YSi2NbO8 (I-4m2, #119) by TM → hole conductivity effective mass (directional harmonic mean) 2.450 m_0
Cs2GaCl5 (I4mm, #107) by HLE16 (remark: doubtful) → hole conductivity effective mass (directional harmonic mean) 4.779 m_0